Calculations on a Cl atom (in ClMoO2; bonded to Mo) of the adsorbed product of the step Si-H* + MoO2Cl2 → Si-MoO2Cl* + HCl on H-terminated Si(100)-(2×1) (one H per dimer atom) (adsorbed at a surface density of 0.85 × 10¹⁴ per cm²) with PBEsol ΔSCF on r²SCAN+rVV10 geometries (remark: its lab check passed, but had no case like this; the product may have lower forms; less sure, as electrons probably drifted into a level that the hole pulls down) yield a core-level Cl 2p3/2 binding energy (from the vacuum level of the adsorbate-free surface, calibrated to one measured line) of 203.97 eV.

Calculations on a Cl atom (in Cl3Ta; bonded to Ta, and to Mo of the surface) of reacted TaCl5 (split into Cl3Ta (on Mo) and 2 × Cl (on Mo)) on bare Mo(110) surface (adsorbed at a surface density of 0.89 × 10¹⁴ per cm²) with r²SCAN ΔSCF on r²SCAN+rVV10 geometries (remark: its lab check passed, but had no case like this; other products may be lower) yield a core-level Cl 2p3/2 binding energy (from the Fermi level, calibrated to one measured line) of 199.35 eV.

With r²SCAN ΔSCF on r²SCAN+rVV10 geometries, we obtain for a Cl atom (bonded to Zr; one of 3 alike) of intact adsorbed ZrCl4 on amorphous Al2O3 bearing 7.2 fluorine atoms per square nanometer (adsorbed at a surface density of 0.90 × 10¹⁴ per cm²) (remark: its lab check passed, but had no case like this; one small patch, and a learned potential made the glass; the surface is metastable, as it has a lower form; a bond of the surface opens) a core-level Cl 2p3/2 binding energy (from the vacuum level of the adsorbate-free surface, calibrated to one measured line) of 204.87 eV.

Calculations on a Cl atom (in Cl4Mo; bonded to Mo; one of 4 alike) of the adsorbed product of the step N-H* + MoCl5 → N-MoCl4* + HCl on β-Si3N4(0001) termination carrying 6.0 NH2 + 6.0 NH per nm² (adsorbed at a surface density of 0.67 × 10¹⁴ per cm²) with r²SCAN ΔSCF on r²SCAN+rVV10 geometries (remark: its lab check passed, but had no case like this; the product may have lower forms) yield a core-level Cl 2p3/2 binding energy (from the vacuum level of the adsorbate-free surface, calibrated to one measured line) of 201.73 eV.

Calculations on a Cl atom (bonded to 3 W of the surface; one of 2 alike) of reacted WCl5 (split into Cl3W (on W) and 2 × Cl (on W)) on bare W(110) surface (adsorbed at a surface density of 0.88 × 10¹⁴ per cm²) with r²SCAN ΔSCF on r²SCAN+rVV10 geometries (remark: its lab check passed, but had no case like this; other products may be lower) yield a core-level Cl 2p3/2 binding energy (from the Fermi level, calibrated to one measured line) of 199.50 eV.

With PBEsol ΔSCF on r²SCAN+rVV10 geometries, we obtain for a Cl atom (in ClMoO2; bonded to Mo, and to Y of the surface) of reacted MoO2Cl2 (split into ClMoO2 (on O and Y) and Cl (on Y)) on bare (111) slab of bixbyite-phase Y2O3 (adsorbed at a surface density of 0.52 × 10¹⁴ per cm²) (remark: its lab check passed, but had no case like this; other products may be lower) a core-level Cl 2p3/2 binding energy (from the vacuum level of the adsorbate-free surface, calibrated to one measured line) of 203.38 eV.

With r²SCAN ΔSCF on r²SCAN+rVV10 geometries, we obtain for a Cl atom (bonded to Si; Cl-Si 2.09 Å; one of 2 alike) of intact adsorbed SiCl4 on bare, unpassivated amorphous InGaZnO4 (adsorbed at a surface density of 0.86 × 10¹⁴ per cm²) (remark: its lab check passed, but had no case like this; one small patch, and a learned potential made the glass; at best metastable, as a reacted form is lower) a core-level Cl 2p3/2 binding energy (from the vacuum level of the adsorbate-free surface, calibrated to one measured line) of 205.16 eV.

Calculations on a Cl atom (bonded to Ti of the surface) of reacted SiCl4 (split into Cl3Si (on Ti) and Cl (on Ti)) on bare TiN(100) (coverage 0.86 per nm²) with r²SCAN ΔSCF on r²SCAN+rVV10 geometries (remark: its lab check passed, but had no case like this; other products may be lower) yield a core-level Cl 2p3/2 binding energy (from the Fermi level, calibrated to one measured line) of 197.97 eV.

With RPBE ΔSCF on r²SCAN+rVV10 geometries, we obtain for a Cl atom (bonded to Al) of intact adsorbed AlCl3 on bare Ru(0001) surface (adsorbed at a surface density of 0.99 × 10¹⁴ per cm²) (remark: its lab check passed, but had no case like this; at best metastable, as a reacted form is lower) a core-level Cl 2p3/2 binding energy (from the Fermi level, calibrated to one measured line) of 198.27 eV.

Calculations on a Cl atom (bonded to Si, and to Ru of the surface) of intact adsorbed SiH3Cl on clean RuAl(110) surface (adsorbed at a surface density of 1.00 × 10¹⁴ per cm²) with RPBE ΔSCF on r²SCAN+rVV10 geometries (remark: its lab check passed, but had no case like this; at best metastable, as a reacted form is lower) yield a core-level Cl 2p3/2 binding energy (from the Fermi level, calibrated to one measured line) of 200.23 eV.

Calculations on a Cl atom (bonded to 3 Rh of the surface) of reacted WCl6 (split into Cl5W (on Rh) and Cl (on Rh)) on bare Rh(111) surface (adsorbed at a surface density of 1.01 × 10¹⁴ per cm²) with PBEsol ΔSCF on r²SCAN+rVV10 geometries (remark: its lab check passed, but had no case like this; other products may be lower) yield a core-level Cl 2p3/2 binding energy (from the Fermi level, calibrated to one measured line) of 198.68 eV.

Calculations on a Cl atom (in Cl4Ta; bonded to Ta; one of 2 alike) of the adsorbed product of the step O-H* + TaCl5 → O-TaCl4* + HCl on hydroxyl-covered monoclinic HfO2(001) with a bridging OH density of 7.6 × 10¹⁴ cm⁻² (adsorbed at a surface density of 0.95 × 10¹⁴ per cm²) with HSE06 ΔSCF on r²SCAN+rVV10 geometries (remark: its lab check passed, but had no case like this; the product may have lower forms) yield a core-level Cl 2p3/2 binding energy (from the vacuum level of the adsorbate-free surface, calibrated to one measured line) of 203.88 eV.